Computed values

At the GGA-PBEsol level, the band of the symmetric N-H stretch of weakly hydrogen-bonded NH2 bonded to Hf and Si (one mode per cell) at the reacting site before the step N-HfCl3* + NH3 → N-HfCl2(NH2)* + HCl (earlier: HfCl4 binds at N-H and loses Cl as HCl) on β-Si3N4(0001) with surface densities of 6.0 nm⁻² for NH2 and 6.0 nm⁻² for NH (1.5 nm² supercell) (remark: not checked against measurements; rough, from few k-points) shows an infrared intensity (per cell, summed over both in-plane directions) of 200 km/mol. At the GGA-PBEsol level, the band of the O-H stretch of hydrogen-bonded OH bonded to two Al (one mode per cell) at the reacting site before the step O-H* + O-HfCl3* → (O)2HfCl2* + HCl (earlier: HfCl4 binds at O-H and loses Cl as HCl) on hydroxylated α-Al2O3(0001) surface with 15.3 bridging OH groups per nm² (1.4 nm² supercell) (remark: not checked against measurements) shows an infrared intensity (per cell, field normal to the surface) of 8.0 km/mol. At the r2SCAN+rVV10 level, the band of the skeletal bend at S bonded to C and two Hf (mixed with the skeletal bend at Hf bonded to six O and S; skeletal bend at CH2 bonded to C and S; one mode per cell) at the reacting site after the step OH* + EtSH → SEt* + H2O on hydroxylated monoclinic HfO2(-111), with 2.3 terminal OH and 2.3 bridging OH per nm² (1.3 nm² cell) (remark: not checked against measurements; the product may have lower forms) shows an infrared intensity (per cell, field normal to the surface) of 0.5 km/mol. According to GGA-PBEsol, the band of the Ge-N stretch of NH2 bonded to Ge (mixed with the wag of NH2 bonded to Ge; the lower in wavenumber of 2 such; one mode per cell) at the reacting site after the step NH3(g) → NH2* + H* (at the two atoms of one dimer (bare Ge and bare Ge)) on (001) face of silicon (2×1 structure, rest of the surface covered with H) (2.4 nm² supercell) (remark: not checked against measurements; the product may have lower forms) has an infrared intensity (per cell, field normal to the surface) of 51 km/mol. At the r2SCAN+rVV10 level, the band of the Si-O stretch of OH bonded to Si (mixed with the motion of the slab's own bonds; one mode per cell) at the reacting site after the step O-H* + RuCp2 → O-Ru(C5H5)* + CpH on α-cristobalite SiO2(101) with a single-silanol density of 4.9 nm⁻² (1.6 nm² supercell) (remark: not checked against measurements; the product may have lower forms) shows an infrared intensity (per cell, field normal to the surface) of 54 km/mol. At the r2SCAN+rVV10 level, the band of the bend of OH bonded to Hf and In (the lower in wavenumber of 2 such; one mode per cell) at the reacting site after the step O-H* + HfCl4 → O-HfCl3* + HCl on hydroxylated bixbyite In2O3(111), with 3.4 bridging OH per nm² (1.8 nm² cell) (remark: not checked against measurements; the product may have lower forms) shows an infrared intensity (per cell, field normal to the surface) of 0.1 km/mol. According to GGA-PBEsol, the band of the in-plane vibration of H bonded to three Ru (2 modes per cell) at the reacting site before the step Cl* + H* → HCl (earlier: HCl dissociates at a bond to H) on adsorbate-free Ru(0001) (1.0 nm² supercell) (remark: not checked against measurements) has an infrared intensity (per cell, field normal to the surface) of 0.1 km/mol. At the r2SCAN+rVV10 level, the band of the antisymmetric Si-H stretch of SiH3 bonded to Si (4 modes per cell) at the reacting site after the step Si2H6(g) → SiH3* + SiH3* (at the two atoms of one dimer (bare Si and bare Si)) on otherwise H-covered Si0.25Ge0.75(001)-2×1 (2.5 nm² cell) (remark: not checked against measurements; this method's intensities are noisy on Si and Ge, and weak ones by twofold or more; the product may have lower forms) shows an infrared intensity (per cell, field normal to the surface) of 21 km/mol. According to r2SCAN+rVV10, the band of the O-H stretch of hydrogen-bonded OH2 bonded to Al (the 5th highest in wavenumber of 6 such; one mode per cell) on AlN(0001), with OH on three in four of the top Al atoms and H2O on the rest (1.0 nm² cell) (remark: not checked against measurements; the slab has an unscreened polarization field; noisy force constants) has an infrared intensity (per cell, field normal to the surface) of 2.9 km/mol. According to GGA-PBEsol, the band of the antisymmetric Si-Cl stretch of Cl bonded to Si (one mode per cell) at the reacting site after the step SiH2Cl2(g) → SiHCl2* + H* (at the two atoms of one dimer (bare Si and bare Si)) on clean Si0.5Ge0.5(001)-2×1 (2.5 nm² supercell) (remark: not checked against measurements; the product may have lower forms) has an infrared intensity (per cell, field normal to the surface) of 2.8 km/mol. According to GGA-PBEsol, the band of the bend of CH bonded to C and Si (the lower in wavenumber of 2 such; one mode per cell) at the reacting site after the step C2H2(g) → C2H2* (at the two atoms of one dimer (bare Si and bare Si)) on otherwise H-covered 3C-SiC(001)-2×1 (1.5 nm² supercell) (remark: not checked against measurements; the product may have lower forms; rough, from few k-points) has an infrared intensity (per cell, summed over both in-plane directions) of 760 km/mol.